Computed values

crystal & symmetry & functional & D_calc [g cm⁻³] & average nearest-neighbor distance [Å] & lattice constant a [Å] & lattice parameter b [Å] & unit cell dimension c [Å] & mean bond length between the Hg site and its 12 nearest neighbours [Å] \\
\hline
orthorhombic Pt-Hg-Cu compound PtHg4Cu3 & Pmmm & r²SCAN & 14.84 & 2.773 & 3.538 & 4.321 & 8.693 & 2.887 \\